Simulation summary

tetragonal Rb2Eu2BiSb in No. 99 | r2SCAN + spin-orbit coupling | magnetocrystalline anisotropy K 0.18 MJ/m³ | E_MAE 0.15 meV per magnetic atom
tetragonal MnNi2 in No. 141 | r2SCAN + spin-orbit coupling | magnetocrystalline anisotropy K -0.086 MJ/m³ | E_MAE -0.0062 meV per magnetic atom
orthorhombic Mn2Pd3Pt3 in No. 47 | r2SCAN + spin-orbit coupling | magnetocrystalline anisotropy K 0.23 MJ/m³ | E_MAE 0.086 meV per magnetic atom
BaLaMnSe4 in Cmcm | r2SCAN + spin-orbit coupling | magnetocrystalline anisotropy K 0.035 MJ/m³ | E_MAE 0.041 meV per magnetic atom
monoclinic Fe2Ni8Ir in No. 12 | r2SCAN + spin-orbit coupling | magnetocrystalline anisotropy K 0.75 MJ/m³ | E_MAE 0.057 meV per magnetic atom | anisotropy field 1.6 T | dimensionless magnetic hardness (κ) 0.83 | theoretical maximum energy product 274 kJ/m³
tetragonal Zr4MnCu3 in No. 123 | r2SCAN + spin-orbit coupling | magnetocrystalline anisotropy K -0.13 MJ/m³ | E_MAE -0.12 meV per magnetic atom
tetragonal V2Co2Zn in No. 127 | r2SCAN + spin-orbit coupling | magnetocrystalline anisotropy K 0.31 MJ/m³ | E_MAE 0.059 meV per magnetic atom
MnNi2Ga2 in P-3m1 | r2SCAN + spin-orbit coupling | magnetocrystalline anisotropy K 0.42 MJ/m³ | E_MAE 0.18 meV per magnetic atom | anisotropy field 1.6 T | dimensionless magnetic hardness (κ) 1.07 | theoretical maximum energy product 93 kJ/m³
orthorhombic Pd5Zn in No. 65 | r2SCAN + spin-orbit coupling | magnetocrystalline anisotropy K 0.085 MJ/m³ | E_MAE 0.0093 meV per magnetic atom
tetragonal Ti5FeSb2 in No. 140 | r2SCAN + spin-orbit coupling | magnetocrystalline anisotropy K -0.23 MJ/m³ | E_MAE -0.20 meV per magnetic atom
La2Co5Ga4 in Fmmm | r2SCAN + spin-orbit coupling | magnetocrystalline anisotropy K 0.32 MJ/m³ | E_MAE 0.076 meV per magnetic atom | anisotropy field 3.6 T | dimensionless magnetic hardness (κ) 2.81 | theoretical maximum energy product 10 kJ/m³
tetragonal NiPt5Sb in No. 123 | r2SCAN + spin-orbit coupling | magnetocrystalline anisotropy K 0.37 MJ/m³ | E_MAE 0.26 meV per magnetic atom
MnZn6 in Fm-3m | r2SCAN + spin-orbit coupling | magnetocrystalline anisotropy K -0.021 MJ/m³ | E_MAE -0.014 meV per magnetic atom
tetragonal Ti2MnPd9 in No. 123 | r2SCAN + spin-orbit coupling | magnetocrystalline anisotropy K -0.087 MJ/m³ | E_MAE -0.097 meV per magnetic atom
tetragonal Sc2VAuN in No. 123 | r2SCAN + spin-orbit coupling | magnetocrystalline anisotropy K 0.16 MJ/m³ | E_MAE 0.079 meV per magnetic atom
tetragonal Ti2CoPt in No. 123 | r2SCAN + spin-orbit coupling | magnetocrystalline anisotropy K -0.51 MJ/m³ | E_MAE -0.18 meV per magnetic atom
orthorhombic Rb2CrCl4F2 in No. 69 | r2SCAN + spin-orbit coupling | magnetocrystalline anisotropy K 0.035 MJ/m³ | E_MAE 0.047 meV per magnetic atom
tetragonal FeCo4 in No. 87 | r2SCAN + spin-orbit coupling | magnetocrystalline anisotropy K 0.24 MJ/m³ | E_MAE 0.017 meV per magnetic atom | anisotropy field 0.28 T
hexagonal ScCrC2 in No. 194 | r2SCAN + spin-orbit coupling | magnetocrystalline anisotropy K 0.072 MJ/m³ | E_MAE 0.019 meV per magnetic atom
Eu2(CN2)Br2 in C2/m | r2SCAN + spin-orbit coupling | magnetocrystalline anisotropy K 0.041 MJ/m³ | E_MAE 0.020 meV per magnetic atom
monoclinic ScNi4 in No. 12 | r2SCAN + spin-orbit coupling | magnetocrystalline anisotropy K 0.096 MJ/m³ | E_MAE 0.0093 meV per magnetic atom | anisotropy field 1.2 T | dimensionless magnetic hardness (κ) 1.70
tetragonal Ta2MoFe in No. 123 | r2SCAN + spin-orbit coupling | magnetocrystalline anisotropy K 4.89 MJ/m³ | E_MAE 1.9 meV per magnetic atom
rhombohedral Cr2Te3 in No. 148 | r2SCAN + spin-orbit coupling | magnetocrystalline anisotropy K 1.12 MJ/m³ | E_MAE 0.44 meV per magnetic atom | anisotropy field 5.0 T | dimensionless magnetic hardness (κ) 2.12 | theoretical maximum energy product 63 kJ/m³
tetragonal ScTiNi14 in No. 123 | r2SCAN + spin-orbit coupling | magnetocrystalline anisotropy K 0.46 MJ/m³ | E_MAE 0.043 meV per magnetic atom | anisotropy field 2.5 T | dimensionless magnetic hardness (κ) 1.64 | theoretical maximum energy product 42 kJ/m³